Calculated properties

Compound	Symmetry	System	Method	Remark	Result
amorphous InGaZnO$_{4}$ quenched at 3 K/ps	-	In atom (neighbours O at 2.02, 2.02, 2.07 and 2.16 Å; nearest metal Ga at 2.99 Å; 2.36 Å from the defect) at an O vacancy (charge +2; the missing O was bonded to 2 In, 1 Ga and 1 Zn; nearest metals Zn at 2.3 Å, Ga at 2.3 Å, In at 2.4 Å, In at 2.4 Å and Zn at 3.7 Å)	r2SCAN	not checked against measurements; a learned potential made the glass; without the cell's charged background, about 0.2 eV higher per unit of positive charge; with the core hole its sign may differ	initial-state indium 1s core-electron binding energy minus its mean value in the film without defects 0.28 eV; defect-induced initial-state shift in the In 1s binding energy of the same atom 0.80 eV
baddeleyite-type HfO$_{2}$	-	selenium-for-oxygen substitution (Se$_{O}$), 3-fold coordinated O site, q = 0, Se off-center after relaxation, orientational average	HSE06 (partly with r2SCAN force constants) + T-matrix and Boltzmann transport	the same calculation in r2SCAN missed its lab check; the host's anharmonic force constants fit less well than usual	defect concentration for a 10% reduction in lattice thermal conductivity at 300 K 3.8e+19 per cm³; defect concentration for a 50% reduction in lattice thermal conductivity at 300 K 6.1e+20 per cm³
bare a-Al$_{2}$O$_{3}$	-	etch step (*Cl)(*O)(*OH)2AlCl2 → the surface without it + AlCl3(g) (AlCl3 leaving; once the site has reacted with 3 HCl), at the Al that starts bonded to O at 1.87, O at 1.94, O at 1.99, Cl at 2.25, Cl at 2.35 and Cl at 2.43 Å, whose 1.94 Å bond breaks, whose 1.87 Å bond breaks, whose 1.99 Å bond breaks, 1.11 nm² cell	RPBE//r2SCAN+rVV10	not checked against measurements; a higher saddle may lie on the way; it's only for a move to another site; one patch of a glass that a learned potential made; the saddle covers only part of the step; the saddle may be that of another motion	kinetic barrier relative to an intermediate state 1.53 eV; reverse barrier height (from an intermediate state) 1.06 eV; effective barrier (largest energy rise from an earlier to a later state along the pathway, including desorption) 2.05 eV
polar orthorhombic (Pca21) Hf$_{0.5}$Zr$_{0.5}$O$_{2}$ with La on 12.5% of the cation sites and compensating vacancies on 3.12% of the O sites	-	in-plane lattice fixed to the polar phase's (111) plane at +2% biaxial strain, most stable orientation of this phase, one Hf$_{14}$Zr$_{14}$La$_{4}$O$_{62}$ special quasirandom structure	HSE06 on r2SCAN+rVV10 geometries	not checked against measurements; the best-oriented polar phase is strongly distorted	calculated band-gap energy (counting any defect levels) 5.43 eV
O interstitial in the interfacial region of amorphous Al$_{2}$O$_{3}$ on the ($\bar{2}$01) surface of β-Ga$_{2}$O$_{3}$	-	interface 1, depth 3.1 Å into a-Al$_{2}$O$_{3}$, CN(Al) = 2 and CN(O) = 1 for charge +2, CN(Al) = 3 for charge -2	HSE06	one site in one model; its depth differs with its charge; this method missed its lab check	effective electron correlation energy, U_eff, of the defect in charge state +1 1.11 eV; effective electron correlation energy, U_eff, of the defect in charge state 0 1.12 eV; effective electron correlation energy, U_eff, of the defect in charge state -1 -0.74 eV
beta-Ga2O3	C2/m	interstitial Ni, charge +2, 2 unpaired electrons	r2SCAN	-	d(Ni–O) for the 6th nearest O atom 2.23 Å; bond-stretching force constant k between Ni and its 6th closest O atom 0.1 eV/Å²; nearest-neighbor Ni–Ga distance 2.37 Å; Ni–Ga stretching force constant for the nearest Ga atom 7.5 eV/Å²; d(Ni–Ga) for the 2nd closest Ga atom 2.52 Å; Ni–Ga stretching force constant for the 2nd nearest Ga atom 4.9 eV/Å²
polar o-phase (Pca21) ZrO$_{2}$ (001) film with 6 layers of metal ions and vacuum on both sides	-	polar c axis, 1×2 cell, 2 OH⁻ on the P+ face and 2 H⁺ on the P− face, 2 Sc_Zr + 1 V_O per 53 Å² cell, Sc in the outermost cation layer of the P+ face	one-shot HSE06 on r2SCAN+rVV10 orbitals and geometries	not checked against measurements; includes a lasting rearrangement of the host	solution energy of Sc taking up bixbyite Sc$_{2}$O$_{3}$ and giving off monoclinic ZrO$_{2}$ 0.017 eV per Sc
HCOOH adsorbed on Ru(0001) precovered with 1.3 (Cp) per nm²	-	1.59 nm² cell	rev-vdW-DF2	-	minimum adsorbate–surface O–Ru distance 2.19 Å; largest O-C bond length inside the adsorbate 1.31 Å; d_C–H of the adsorbed species 1.10 Å; d_O–H of the adsorbed species 1.04 Å
Nb2N	P-31m	dissolved Na, rich limits set by the pure elements or spontaneous vacancies, ignoring other compounds	PBEsol on r2SCAN geometries	the same calculation in r2SCAN missed its lab check	equilibrium E$_{a}$ for Nb-vacancy-assisted diffusion from the ground-state site, Nb-rich 6.49 eV; Q (V_Nb mechanism, equilibrium, N-rich, from the most stable site) 4.88 eV
HI* scission (→ H* + I*) on ZrSi$_{2}$(021), Si-terminated, with lattice parameters c < a < b	-	-	optB88-vdW//rev-vdW-DF2	not checked against measurements	reaction energy with each species adsorbed separately -1.93 eV
cubic ZnSe	-	carbon-for-zinc substitution (C$_{Zn}$), neutral charge state, defect density 1×10²⁰ cm⁻³	PBEsol (partly with r2SCAN force constants) + T-matrix and Boltzmann transport	the same calculation in r2SCAN missed its lab check; from a small supercell, whose images affect the defect strongly	k$_{L}$ (T = 300 K, boundary scattering length 20 nm) 3.07 W/m·K; k$_{L}$ (T = 300 K, boundary scattering length 100 nm) 5.23 W/m·K; k$_{L}$ (T = 300 K, boundary scattering length 1000 nm) 7.91 W/m·K
amorphous indium gallium zinc oxide with an atomic ratio of In:Ga:Zn = 5:1:6	-	O atom (bonded to 1 In, 1 Ga and 2 Zn at 1.85 to 2.14 Å), defect-free, melt-quenched sample 7	r2SCAN with semicore states	such values missed their lab check; a learned potential made the glass; the sign means little, as η is near 1	NQCC C_Q for ¹⁷O 1.65 MHz
amorphous indium gallium zinc oxide with an atomic ratio of In:Ga:Zn = 1:1:2	-	Zn atom (bonded to 4 O at 1.95 to 2.03 Å), defect-free, melt-quenched sample 8	r2SCAN with semicore states	such values missed their lab check; a learned potential made the glass	QCC C_Q for Zn-67 -12.9 MHz
gas-phase oxidative addition Rh(hfac)(CO) + CH$_{4}$ -> RhH(hfac)(CH$_{3}$)(CO) (hfac = hexafluoroacetylacetonate)	-	hfac: hexafluoroacetylacetonate	transition-state theory with Eckart tunneling on PW6B95-D3(BJ)//ωB97X-D3(BJ)	the same calculation in ωB97M-V missed its lab check on rates; overstated, as the saddle lies below the reactants; may be far slower at low pressure	log₁₀[k$_{∞}$(100 °C)/(cm³ molec⁻¹ s⁻¹)] -11.2; log₁₀[k$_{∞}$(200 °C)/(cm³ molec⁻¹ s⁻¹)] -11.5; log₁₀[k$_{∞}$(300 °C)/(cm³ molec⁻¹ s⁻¹)] -11.8; log₁₀[k$_{∞}$(400 °C)/(cm³ molec⁻¹ s⁻¹)] -11.9
cleavage of the Hf-O bond in HfF$_{3}$-OSi(OH)$_{3}$ (a model cluster for Hf silicate) by aqueous HF	-	3 extra explicit H2O, [etchant] = 1 M, incoming ligand coordinates to the metal first	LC-ωPBE-D3(BJ)/SMD//B3LYP-D4	this method missed its lab check; includes the metal's uptake of water; the metal may hold too few waters; forms with a further bridge, which can be much lower, were left out	free energy of TS1 (Hf–F formation with H transfer) relative to the isolated reactants at 25 °C -39.0 kJ/mol; relative Gibbs energy of intermediate 1 (bond intact, new group other than H2O on the metal center, 25 °C, separated reactants = 0) -75.6 kJ/mol; relative Gibbs energy ΔG of INT2 (bond uncleaved, incoming non-water group bound to the metal, 25 °C, separated reactants as zero) -86.3 kJ/mol; Gibbs free energy of TS3 (Hf-O bond cleavage) relative to the separated reactants at 25 °C -60.6 kJ/mol
Al2 Au1	Fm$\bar{3}$m	calcium-for-gold substitution (Ca$_{Au}$)	r2SCAN	-	partial charge on calcium from Bader analysis 1.32 e; μ(Ca) 0 Bohr magnetons; relaxation volume 8.9 Å3; shortest Ca-Al interatomic distance 2.91 Å; shortest Ca-Au interatomic distance 3.01 Å
gas-phase reaction MoBr$_{4}$ + H$_{2}$O$_{2}$ → Mo(OOH)Br$_{3}$ + HBr	-	-	ωB97X-D3(BJ)	-	first reactant's reacting Mo–Br bond length 2.36 Å; Mayer bond order (MBO) of the reactive Mo–Br bond in the first reactant 1.17; q(Mo) (Hirshfeld, reactant 1) 0.49 e; length of the hydrogen–oxygen bond that reacts in the second reactant 0.97 Å; Mayer bond order of the reacting H-O bond in the second reactant 0.98
amorphous Ga-Zn oxide (Ga:Zn = 2:1)	-	Ga atom (bonded to 4 O; 3.54 Å from the defect) at an O vacancy (charge 0; the missing O was bonded to 3 Ga; nearest metals Ga at 1.4 Å, Ga at 1.6 Å, Ga at 2.0 Å, Zn at 3.4 Å and Ga at 3.5 Å)	r2SCAN	such values missed their lab check; a learned potential made the glass; the sign means little, as η is near 1	gallium-71 quadrupolar coupling C_Q -8.0 MHz; η (EFG) 0.96
a bilayer of MoSiGeN4 (N-Ge-N-Mo-N-Si-N from the bottom) on MoSi2N4 with its upper layer shifted 7/12 of the cell's long diagonal from AbBcBbA AbBcBbA stacking	-	sites lettered from the bottom, anions in capitals, strained to a common lattice, AbBcBbA BcCaCcB is at 1/3	r2SCAN+rVV10	not checked against measurements	total energy relative to AbBcBbA BcCaCcB stacking 10.92 meV per unit cell; interlayer distance between facing atomic planes 2.976 Å; electrostatic potential offset between vacuum plateaus (top minus bottom) 518.1 mV
Ga:CdS in the wurtzite (P6₃mc) structure at [Ga] = 5.5×10²⁰ cm⁻³, i.e. 2.78% of the Cd sites	-	neutral dopants in a periodic supercell, lattice constants fixed at the undoped r2SCAN+rVV10 values, without SOC	r2SCAN	not checked against measurements	electron Fermi energy referenced to the conduction band edge 0.931 eV
reaction Rh(CH2CHCHCH2)(Cp)* + O* → Rh(CH2CHCHCH2)* + cyclo[CH(O)CHCHCHCH]* on Rh(111) precovered with 10.2 O per nm²	-	surface cell area 1.57 nm²	harmonic transition-state theory on RPBE//rev-vdW-DF2	an adsorbate's ring lies on the surface, and has nearly left its metal; the barrier may be too high, as the path starts above the reactants' lowest state; the barrier may be too low, as DFT didn't follow the whole path; DFT didn't follow the whole path; may be too fast, as any rise to the separated fragments isn't counted	base-10 logarithm of the per-site forward rate constant in s⁻¹ at 200 °C and unit coverages -7.1; base-10 logarithm of the per-site forward rate constant in s⁻¹ at 300 °C and unit coverages -3.5; base-10 logarithm of the per-site forward rate constant in s⁻¹ at 400 °C and unit coverages -1.0
an adatom of In on free-standing monolayer 1T-SnSe2	-	-	rev-vdW-DF2	a shallow level, mostly set by the cell's size; depends on the cell's size; such values missed their lab check	(+/0) defect level above the top of the valence band 0.39 eV; (+/0) defect level below the bottom of the conduction band 0.32 eV; ε(+1/0) vs. vacuum -5.78 eV
C1 Ta2	P$\bar{3}$m1	vacancy-assisted zirconium migration, on the Ta sublattice, in a pair with one Ta vacancy	optB86b-vdW on r2SCAN geometries	not checked against measurements	impurity–vacancy binding energy (positive if attractive) 0.36 eV
gaseous Co(CO)3(NO)	-	name: tricarbonyl(nitrosyl)cobalt	binary-encounter-Bethe (BEB) theory on Hartree-Fock orbitals with an ωB97M-V threshold	not checked against measurements; its ionization threshold is unsure; spin-contaminated	total electron impact ionisation cross-section at 10 eV 0.318 Å²; total electron impact ionisation cross-section at 12 eV 0.677 Å²; total electron impact ionisation cross-section at 15 eV 1.21 Å²; total electron impact ionisation cross-section at 20 eV 2.55 Å²